HISS predicts that a film, in (010) orientation, of GdSi (around 8 angstroms thick, outermost gadolinium swapped out for titanium) (remark: doubtful) has a WF of 4.69 eV.
r2SCAN meta-GGA gives a (111)-oriented In2Hf6S surface [#225] (slab thickness = 5.3 Å) a WF of 4.22 eV.
HISS predicts that a (110)-oriented Au5Y4La surface [#123] (slab thickness = 7.5 Å) has a WF of 3.23 eV.
DFT (PBEsol) gives a (10-10) film of HfRhAs (about 11 Å thick (on the ordered crystal's own axes), with Ti for the outermost Hf) a WF of 3.79 eV.
HLE17 gives a (100)-oriented RhIrLaSb2 surface [#129] (slab thickness = 4.6 Å) a WF of 4.39 eV.
HSE06 hybrid DFT predicts that a (110)-oriented PdNbTi2 surface [#123] (slab thickness = 11.2 Å) has a WF of 4.21 eV.
DFT (PBEsol) predicts that the (10-10) surface of CaAu2AgAl2 [P-3m1] (7.7 Å film) has a WF of 4.25 eV.
r2SCAN meta-GGA gives a (110)-oriented Rh4Cr surface [#87] (slab thickness = 8.4 Å) (remark: doubtful) a WF of 4.49 eV.
DFT (PBEsol) gives a (10-10)-oriented In3Pt2La3 surface [#189] (slab thickness = 20.2 Å) a WF of 2.90 eV.
r2SCAN meta-GGA gives the (100) surface of Ag8In [I4/mmm] (17.3 Å film) a WF of 4.10 eV.
r2SCAN+SOC gives a (11-20)-oriented La2Cu2GeSn surface [#187] (slab thickness = 6.6 Å) a WF of 3.70 eV.
HSE06 hybrid DFT gives a (11-20)-oriented Cu3Ni4Co surface [#156] (slab thickness = 6.2 Å) (remark: doubtful) a WF of 4.24 eV.